| Formula | Space group | Theory | Calculated band gap [eV] |
|---|---|---|---|
| Rb2MgF2I2 | I4/mmm | DD-r²SCANH | 6.05 |